When a neutral zirconium-on-vanadium antisite in WV3Zr2 in R-3m (24-atom cell, from the pure elements) is calculated with HSE06 (remark: doubtful: it includes the strain energy of another functional's geometry), the energy of formation is 0.76 eV. When the neutral selenium vacancy (site 1 of 5) in W2Ta2S3Se5 in P3m1 (48-atom cell, from the pure elements) is calculated with r²SCAN+rVV10, the energy of formation is 3.59 eV. We ran rev-vdW-DF2 on a neutral sulfur-on-selenium antisite in Hf3S4Se2 in P31m (27-atom cell, from the pure elements) (remark: doubtful: it includes the strain energy of another functional's geometry) and found that its energy of formation is -0.62 eV. When a neutral W-on-Al antisite in V3W2Al in P4/mmm (24-atom cell, from the pure elements) is calculated with revTPSS (remark: doubtful: it includes the strain energy of another functional's geometry), the energy of formation is 0.59 eV. We ran PBEsol on the neutral zinc vacancy (site 3 of 3) in Ga3Zn4Ca2Si in P-4m2 (30-atom cell, from the pure elements) and found that its energy of formation is 0.51 eV. When the neutral niobium vacancy (4-fold site) in Nb3Ge2 in P4/mbm (30-atom cell, Ge-rich) is calculated with MACE-MPA-0 (machine-learned potential), the energy of formation is 1.75 eV. We ran SevenNet-0 (machine-learned potential) on the neutral platinum vacancy in Li2PtF6 (lithium hexafluoroplatinate(IV)) in P42/mnm (36-atom cell, from the pure elements) (remark: doubtful: the cell, or its vacuum, may be too small for this result) and found that its energy of formation is 9.17 eV. When the neutral ruthenium vacancy (next to 2 Ir and 10 Ru) in IrRu5 in P-62m (36-atom cell, Ir-rich) is calculated with r²SCAN, the energy of formation is 2.54 eV. We ran PBEsol on a neutral Co vacancy in ScRhCoIn in F-43m (32-atom cell, from the pure elements) and found that its energy of formation is 0.49 eV. We ran r²SCAN+D3(BJ) on a neutral Se-on-Sn antisite (next to 6 Se) in Hf2Sn2S3Se5 in P3m1 (36-atom cell, from the pure elements) and found that its energy of formation is 1.89 eV. We ran SOGGA on the neutral arsenic vacancy (site 1 of 2) in Y8SiAs4S3 in R-3m (32-atom cell, from the pure elements) (remark: doubtful: it includes the strain energy of another functional's geometry) and found that its energy of formation is 3.58 eV. We ran PBEsol on a neutral Al interstitial in LaMn2Al2C in P4/mmm (24-atom cell, from the pure elements) and found that its energy of formation is 3.36 eV. When a neutral Ir-on-Ta antisite (12-fold site) in Ta7Ir in Pm-3 (32-atom cell, Ir-rich) is calculated with PBEsol, the energy of formation is -2.45 eV. We ran PET-MAD-S 1.6 (machine-learned potential) on the neutral aluminum vacancy in AlNi6Te2 in Cm (36-atom cell, from the pure elements) and found that its energy of formation is 4.11 eV. When a neutral hydrogen interstitial in Ni3Pt in Cmmm (32-atom cell, Ni-rich) is calculated with PET-OMat-S (machine-learned potential), the energy of formation is 0.35 eV. When the neutral yttrium vacancy in YLiCs2I6 in Fm-3m (40-atom cell, from the pure elements) is calculated with PBEsol (remark: doubtful), the energy of formation is 8.20 eV.